Calculated properties

When rhombohedral HfIn2MgO6 [R3] (uniaxially strained by -1.5% along [11-20]) is calculated with r²SCAN, the strain-induced change in total energy is 1.746 meV atom⁻¹ and the σ_uniaxial (tensile > 0) is -3.051 GPa.
We ran GGA-PBEsol on delafossite CuInO2 [R-3m] (-1.5% uniaxial strain along [11-20]) and found that its lowest optical-branch frequency at the BZ center (negative for an imaginary mode) is 125.0 1/cm.
When Ru2IrNi [Pmm2] is calculated with rSCAN, the near-Fermi-level density of states (DOS, window half-width ≈ 0.2 eV) is 1.130 states/eV per atom and the average Fermi velocity is 3.623 10⁵ m/s.
When orthorhombic Al3Ru3W2 [Amm2] is calculated with PBEsol+DMFT, the maximum long-time d-shell magnetic moment in the paramagnetic phase is 0.086 μB, the max. d-shell μ_inst is 1.513 μB and the quasiparticle mass enhancement is 1.077.
Measurements on unstrained InSe (phase not stated) find a density of 5.55 g/cm³. When rock salt InSe [Fm-3m] (uniaxially strained by +3% along [001]) is calculated with r²SCAN, the mass density is 6.341 g cm⁻³, the ⟨dNN⟩ is 2.899 Å, the smallest first-neighbour distance of indium is 2.899 Å, the largest In–ligand distance in the first coordination shell is 3.019 Å and the mean ε_trans is -1.109 %.
When CaIn2SnO6 [R3] is calculated with MACE-MPA-0 (machine-learned potential) (remark: without LO-TO splitting), the ω_max(Γ) is 575 1/cm.
We ran HSE on orthorhombic BiCsLi4RbSb [Pmm2] (at 8 GPa) and found that its volume is 23.8 Å³/atom.
We ran r2SCAN+rVV10 on monoclinic Al2As3Ga2Sb [C2] and found that its volume is 24.1 Å³/atom.
We ran LAK on cubic InIrMgZr [F-43m] and found that its effective mass of electrons is 1.03 m0.
We ran DFT-LDA on tetragonal Cd3SeTe4Zn2 [I-4m2] and found that its formation energy from the elements is -0.27 eV atom⁻¹.
We ran r²SCAN on monoclinic Li4S4SeTe [C2/m] and found that its lowest optical-branch frequency at the BZ center (negative for an imaginary mode) is -134.2 1/cm.
When orthorhombic Al2BaSe4 [Ama2] is calculated with r²SCAN (remark: doubtful: two programs disagree under PBEsol), the effective mass of electrons is 0.79 m0.
When SrPtAl2 [R-3m] is calculated with HSE, the computed E_gap is 0.00 eV.
We ran PET-OMAD-S (machine-learned potential) on tetragonal AlCuIn4Te8 [P-42m] and found that its lowest optical-branch frequency at the BZ center (negative for an imaginary mode) is 35.39 1/cm, its κl,avg (300 K) is 1.829 W/m·K, its lattice contribution to the thermal conductivity normal to the c axis at 300 K is 1.829 W/m·K, its c-axis lattice thermal conductivity at 300 K is 1.831 W/m·K and its isotropic average of the lattice thermal conductivity tensor at 300 K in the absence of isotopic disorder is 1.843 W/m·K.
We ran r²SCAN on La2YScO6 [P-6m2] and found that its lowest optical-branch frequency at the BZ center (negative for an imaginary mode) is 85.92 1/cm, its orientationally averaged electronic relative permittivity εr,∞ is 3.536, its polarization-averaged long-wavelength refractive index is 1.880 and its birefringence (ne − no) is 0.238.
We ran DD-RSH-CAM on monoclinic GeMg3O8Zn3 [C2/m] and found that its computed E_gap is 5.94 eV.
When tetragonal Al4P5Sc [I-4] (lattice fixed to that of ScAl4As5) is calculated with GGA-PBEsol (remark: without LO-TO splitting), the ω_max(Γ) is 360 1/cm.
When rhombohedral Ga2Se2Te [R-3m] (biaxial ε∥ = +1%, (0001) plane) is calculated with DFT-LDA, the computed E_gap is 0.00 eV.
We ran BEEF-vdW on rhombohedral BaH2Pd [R-3m] and found that its elastic stiffness c13 is 17.69 GPa, its elastic stiffness c33 is 33.47 GPa, its elastic stiffness c44 is 2.96 GPa, its ν_VRH is 0.373, its longitudinal sound velocity vl (polycrystalline) is 2.768 km s⁻¹ and its polycrystalline transverse sound velocity is 1.246 km s⁻¹.
We ran PET-OMAD-S (machine-learned potential) on hexagonal Ba2CuGa2Zn [P-6m2] (remark: without LO-TO splitting) and found that its ω_max(Γ) is 194 1/cm.
When rhombohedral BiCu2GaO6 [R3] is calculated with GGA-PBEsol, the volume is 10.8 Å³/atom.
We ran PET-OMat-S (machine-learned potential) on tetragonal In3Ti [I4/mmm] and found that its lowest optical-branch frequency at the BZ center (negative for an imaginary mode) is 73.85 1/cm.
We ran rev-vdW-DF2 on monoclinic Li2STe3Tl2 [C2] (biaxial ε∥ = +1%, (001) plane) and found that its lowest optical-branch frequency at the BZ center (negative for an imaginary mode) is 38.19 1/cm.
When Bi2Sb2S3 [R-3m] is calculated with r2SCAN+D3(BJ), the elastic stiffness c44 is 23.30 GPa and the ν_VRH is 0.255.